Computed values

P_S (site 1 of 3) in ordered SnS1.5Se0.5 [P3m1, No. 156] (1 out of 12) was studied in LDA, where its calculated energy gap between occupied and unoccupied states equals 0.000 eV.
The (111) facet of PuRh3 [Pm-3m, No. 221] (9.1 Å thin film) was studied in rev-vdW-DF2, where its density of states N(E) averaged over approximately EF ± 0.2 eV equals 4.474 states/eV per atom.
Neutral As_In in ordered In0.25Ga0.75As [Pm, No. 6] (32-site supercell, all Δμ = 0 relative to the elemental phases) was studied in r2SCAN+rVV10, where its energy of formation equals 1.97 eV.
Neutral V_Bi (next to 4 Bi, 4 Ca and 4 Sn) in CaSn2Bi2 [Cmcm, No. 63] (30 atoms per supercell) was studied in HSE06, where its density of states N(E) averaged over approximately EF ± 0.4 eV equals 0.404 states/eV per atom.
Within r2SCAN+D3(BJ), the (0001) surface of α-Ga2O3 [R-3c] (9.0 Å film) is found to have an EA of 3.52 eV. As measured, Ga2O3 (C2/m) has an electron affinity of 4 eV (approximate).
Within PBEsol, Si substituting for Ge in La3GeSe2 [C2/m] (1 in 5) is found to have a density of states N(E) averaged over approximately EF ± 0.4 eV of 0.386 states/eV per atom.
Within HISS, Mo_W (next to 4 Ta and 4 W) in Ta2W5 [R-3m, No. 166] (1 out of 20) is found to have a density of states N(E) averaged over approximately EF ± 0.4 eV of 0.309 states/eV per atom.
Ni_Cu in Sr3Cu2Zn2As4 [P-3m1, No. 164] (1 out of 6) was studied in r²SCAN, where its energy of substitution equals 0.23 eV.
The (100) facet of CaTiN2 [Pmmn, No. 59] (5.4 Å thin film) was studied in PBEsol, where its specific surface energy equals 1.43 J/m2.
Within r²SCAN, InGa2AsSb2 [Imm2, No. 44] is found to have a lattice constant a of 4.335 Å, a b of 12.93 Å and a length of lattice vector c of 6.131 Å.
Within r2SCAN+D3(BJ)-ATM+SOC, a neutral Rh-on-Zr antisite in ZrIrRhIn [I-4m2] (32-atom cell, from the pure elements) (remark: doubtful: it includes the strain energy of another functional's geometry) is found to have an energy of formation of 2.80 eV.
A neutral Sr interstitial in SrCaTi2N4 [P4mm] (32-atom cell, from the pure elements) was studied in PBEsol, where its energy of formation equals 3.67 eV.
Neutral Vac_Ag in AgCu2VSe4 [P-42m, No. 111] (32 atoms per supercell) was studied in r2SCAN+rVV10, where its calculated maximum bandgap in the neighbourhood of the Fermi energy equals 0.942 eV and its calculated energy gap between occupied and unoccupied states equals 0.000 eV.
Ir4SnP11 [P1, No. 1] (intermediate defect pair) was studied in HSE06, where its calculated maximum bandgap in the neighbourhood of the Fermi energy equals 0.262 eV and its calculated energy gap between occupied and unoccupied states equals 0.000 eV.
Cd2HgSeTe2 [Cmc21, No. 36] was studied in PBEsol (remark: doubtful: it relaxed to a cell whose proportions differ from the given one's by over 8%), where its calculated energy gap between occupied and unoccupied states equals 0.130 eV.
Within PET-OMat-S (machine-learned potential), I_Se (site 2 of 4) in KAsSe2 [Cc, No. 9] (1 out of 16) is found to have an energy of substitution of 0.41 eV.